With r²SCAN, we obtain for K2AgF5 (C2) a theoretical E_gap of 1.42 eV.

Calculations on W7Al (Im-3m, No. 229) with r²SCAN yield a ρ of 17.36 g/cm^3, a cohesive energy of the solid of 7.33 eV/atom and a Fermi-level density of states of 0.847 per eV per atom.

With r²SCAN, we obtain for Tl3Hf2O4F3 (I4/mmm, No. 139) a ρ of 9.06 g/cm^3, a formation energy with respect to competing phases of 87 meV/atom and a cohesive energy of the solid of 5.51 eV/atom.

Calculations on LaIrF6 (R-3m, No. 166) with r²SCAN yield a magnetic moment of 0.00 μB per atom.

Calculations on Mn2Be4As2Te3 (I-4m2) with HSE yield a theoretical lowest direct bandgap of 1.07 eV.

With r²SCAN, we obtain for PtTiS2 (R-3m, No. 166) a bulk modulus of 106 GPa.

With r²SCAN+rVV10, we obtain for K2Mn3S4 (P2/c) a formation energy per atom of -1.30 eV/atom.

With r²SCAN+rVV10, we obtain for AgAsSe2 (R3m, No. 160) a magnetic moment of 0.00 μB per atom.

With HSEsol, we obtain for AgCuB2Se4 (I-4, No. 82) a formation energy per atom of -0.20 eV/atom.

Calculations on lithium manganese(II) phosphate (Pna21, No. 33) with HSE yield a theoretical lowest direct bandgap of 5.30 eV and a ρ of 2.94 g/cm^3. Experimentally, LiMnPO4 (lithiophilite, Pnma) has a density of 3.5 g/cm³.

With HSE, we obtain for Ca3PbSe4 (Pm-3m, No. 221) a theoretical lowest direct bandgap of 1.48 eV.

With rev-vdW-DF2, we obtain for HfBeC (P63/mmc) a magnetic moment of 0.00 μB per atom.

With r²SCAN, we obtain for ScNb3O6 (P63/mcm, No. 193) a theoretical lowest direct bandgap of 1.12 eV.

Calculations on Mn2Co4SbAs (R-3m, No. 166) with r²SCAN yield a mean atomic volume of 12.6 Å³ per atom.

With r²SCAN+rVV10, we obtain for PbBi2Se4 (R-3m, No. 166) a G-modulus of 22 GPa and a tensile modulus of 56 GPa.

With r²SCAN+U, we obtain for K2Cr5O10 (C2/m, No. 12) a ρ of 4.30 g/cm^3 and a Fermi-level density of states of 0.191 per eV per atom.